Calculated properties

formula & symmetry & functional & remark & result \\
\hline
orthorhombic CuLuSrSe2S & Cmc2_1, no. 36 & PET-OMAD-S (machine-learned potential) & - & VRH shear modulus G 28.57 GPa; modulus of elasticity (Hill average) 72.26 GPa; Γ-point frequency of the computational cell's topmost phonon branch 272.0 1/cm; mixing energy relative to SrLuCuSe3 and SrLuCuS3 in the Cmcm structure 3.957 meV/atom; polycrystalline Poisson's ratio ν (Hill average) 0.265; polycrystalline P-wave velocity 3.737 km/s \\
tetragonal IrCaN & P4_2/mmc, no. 131 & PET-OMAD-S (machine-learned potential) & doubtful: it relaxed to a cell whose proportions differ from the given one's by over 8% & elastic stiffness coefficient c44 52.84 GPa; polycrystalline Poisson's ratio ν (Hill average) 0.278; polycrystalline P-wave velocity 5.004 km/s; transverse acoustic velocity v_T in polycrystalline form 2.776 km/s; Debye temperature from elastic constants 372.4 K \\
omega-Zr & P6/mmm & HSEsol & without LO-TO splitting & highest Γ-point phonon frequency 168 1/cm \\
hexagonal IrTiAs & P-62m, no. 189 & LDA & doubtful: it includes the strain energy of another functional's geometry & formation energy -0.67 eV per atom \\